According to LAK on r2SCAN+rVV10 geometries, 2H-MoSe2 (P63/mmc) with O on 2.08% of the Se sites (6.7×10²⁰ cm⁻³) (bulk layered crystal, periodic array of neutral dopants, at the undoped r2SCAN+rVV10 lattice, no spin-orbit coupling) (remark: not checked against measurements) has a number of mobile carriers per dopant in the bands of the host of 0.00. According to TASK on r2SCAN geometries, β-Ga₂O₃ (space group C2/m) doped with 6.3×10²⁰ cm⁻³ B substituting for 1.67% of the Ga (periodically repeated neutral dopants, site with 4 O neighbors and point symmetry m, r2SCAN lattice constants of the pristine host, no SOC) (remark: not checked against measurements; another form is close in energy, and other methods may prefer it) has a number of mobile carriers per dopant in the bands of the host of 0.00. According to HSE06 on r2SCAN geometries, GaAs:Al (F-43m, N_Al = 6.9×10²⁰ cm⁻³, 3.12% of Ga sites) (neutral dopants in a periodic supercell, undoped r2SCAN lattice parameters, without SOC) (remark: not checked against measurements) has a number of mobile carriers per dopant in the bands of the host of 0.00, a calculated undoped band-gap energy Eg0 of 1.304 eV and a calculated HOMO–LUMO gap of the doped supercell over the sampled k-points of 1.345 eV. According to TASK on r2SCAN geometries, F-43m InP containing 3.1×10²⁰ cm⁻³ of Tl_In defects (1.56% of In sites) (periodic array of neutral dopants, at the undoped r2SCAN+rVV10 lattice, no spin-orbit coupling) (remark: not checked against measurements) has a number of mobile carriers per dopant in the bands of the host of 0.00. According to DFT (r2SCAN), F-43m GaP with [C_Ga] = 1.5×10²¹ cm⁻³ (6.25% of Ga sites) (neutral dopants in a periodic supercell, undoped r2SCAN lattice parameters, without SOC) (remark: not checked against measurements; one dopant per cell can't show mixed charge states) has a number of mobile carriers per dopant in the bands of the host of 0.00. At the HSE06 on r2SCAN geometries level, diamond (Fd-3m) with Si on 1.56% of the C sites (2.8×10²¹ cm⁻³) (periodic array of neutral dopants, at the undoped r2SCAN lattice, no spin-orbit coupling) (remark: not checked against measurements) shows a number of mobile carriers per dopant in the bands of the host of 0.00 and a calculated undoped band-gap energy Eg0 of 5.295 eV. According to LAK on r2SCAN geometries, the P-4m2 phase of InAlP₂ with germanium substituted for 3.12% of its indium atoms (3.4×10²⁰ dopants per cm³) (ordered alloy, periodic dopants in charge state q = 0, undoped lattice parameters from r2SCAN, w/o SOC) (remark: not checked against measurements; one dopant per cell can't show mixed charge states) has a number of mobile carriers per dopant in the bands of the host of 0.00. At the LAK on r2SCAN+rVV10 geometries level, Br-doped 2H-MoS₂ (P63/mmc) with 2.08% of S sites substituted (7.7×10²⁰ cm⁻³) (3D bulk layered phase, charge-neutral ordered dopants, undoped r2SCAN+rVV10 cell, 3m dopant site, no spin-orbit) (remark: not checked against measurements; another form is close in energy, and other methods may prefer it; one dopant per cell can't show mixed charge states) shows a number of mobile carriers per dopant in the bands of the host of 0.00. At the TASK on r2SCAN+rVV10 geometries level, Te-doped 2H-WS₂ (P63/mmc, 6.25% of S sites substituted, 2.3×10²¹ cm⁻³) (layered bulk crystal, periodic neutral dopants, pristine r2SCAN+rVV10 cell, no SOC) (remark: not checked against measurements) shows a number of mobile carriers per dopant in the bands of the host of 0.00. At the TASK on r2SCAN geometries level, α-Ga₂O₃ (R-3c) doped with In on 1.56% of the Ga sites (6.5×10²⁰ cm⁻³) (neutral dopants in a periodic supercell, undoped r2SCAN lattice parameters, without SOC) (remark: not checked against measurements) shows a number of mobile carriers per dopant in the bands of the host of 0.00. At the TASK on r2SCAN geometries level, InP:N (F-43m, N_N = 3.1×10²⁰ cm⁻³, 1.56% of P sites) (periodic impurity array (q = 0), undoped r2SCAN+rVV10 latt. params., w/o SOC) (remark: not checked against measurements) shows a number of mobile carriers per dopant in the bands of the host of 0.00. At the LAK on r2SCAN geometries level, GaAs:B (F-43m, N_B = 6.9×10²⁰ cm⁻³, 3.12% of Ga sites) (neutral dopants in a periodic supercell, undoped r2SCAN lattice parameters, without SOC) (remark: not checked against measurements) shows a number of mobile carriers per dopant in the bands of the host of 0.00.